Simulation summary

[r²SCAN+rVV10] CrVSe4 (P-6m2): net magnetic moment μ = 0.2 μB/atom